Compound  Space group  Functional  Remark  Result
YbBiO4  P2/c  r²SCAN  -  E<sub>f</sub> -2.02 eV atom⁻¹
Os<sub>3</sub>FeBi<sub>2</sub>O<sub>14</sub>  C2/m  r²SCAN  -  computed energy gap 0.00 eV
TiHfMg<sub>2</sub>O<sub>6</sub>  R3  GGA-PBE  -  ρ 5.53 g/cm^3; energy relative to competing phases 26 meV per atom; atomization energy per atom 6.37 eV atom⁻¹
Na3La2(BO3)3  Amm2  HSE  -  computed E<sub>g</sub> (direct) 5.49 eV
PdPtBe  Cmcm  r²SCAN  -  atomic volume 12.6 A^3/atom
elpasolite LaNaCs<sub>2</sub>F<sub>6</sub>  -  r²SCAN  -  atomic volume 19.8 A^3/atom
Sm<sub>2</sub>O<sub>2</sub>Se  P-3m1  GGA-PBE  4f moments left out  net magnetization 0.00 μB/atom
GaYCs<sub>2</sub>Br<sub>6</sub>  R-3  r2SCAN+rVV10  -  atomic volume 37.1 A^3/atom